When SiO2 (phase not stated) is measured, the band gap is 9.0 eV (indirect).
Task: estimate the HSE06@PBE result for alpha-cristobalite silicon dioxide (space group P4<sub>1</sub>2<sub>1</sub>2, #92).
Answer: calculated VBM–CBM gap 7.43 eV